Calculated properties

Hg3Zn3Se4Te2 in Cm, at 1.5 GPa | DFT (r2SCAN) | volume 27.2 Å³ per atom
Be3S2Se2Zn in R3m, -4.5% biaxial strain parallel to (0001) | B1WC | calculated band gap 1.90 eV
Ge9Si in I-4m2, +1.6% uniaxial strain parallel to [110] | DFT (LDA) | energy relative to the unstrained cell 1.882 meV/atom | uniaxial stress, positive in tension 1.761 GPa
B3N2P in I-4m2, -2.4% uniaxial strain parallel to [110] | GFN1-xTB (tight binding) | energy relative to the unstrained cell 6.211 meV/atom | uniaxial stress, positive in tension -10.56 GPa
AuPd2In3 in P4/mmm | SG4 | density of states within about 0.2 eV of the Fermi level 0.311 states/eV per atom
Al5As4In2P3 in R3m | PET-OMAD-S (machine-learned potential) | formation energy -0.38 eV per atom
CuGaNi in Amm2 | PET-OMat-S (machine-learned potential) | formation energy -0.14 eV per atom
Bi3Cd4Cs in P4/mmm | TASK | density of states within about 0.2 eV of the Fermi level 0.095 states/eV per atom
half-Heusler RhSnTa | GW (G0W0 from r2SCAN) | calculated smallest direct gap 2.057 eV
AlIn2N2Sb in P3m1 | DFT (r2SCAN) (remark: doubtful) | density of states within about 0.2 eV of the Fermi level 0.236 states/eV per atom
Y2CuGa in P4/mmm | MS2 | density of states within about 0.2 eV of the Fermi level 0.675 states/eV per atom | mean Fermi velocity 3.661 10⁵ m/s
cesium nitrate in Pmmn, +2% biaxial strain parallel to (100) | SOGGA | lowest optical phonon at the zone centre (negative if imaginary) 41.53 cm⁻¹ | mean electronic relative permittivity 2.512 | long-wavelength refractive index (mean over directions) 1.585; vs lab value: unstrained CsNO3 (hexagonal, P31): refractive index 1.55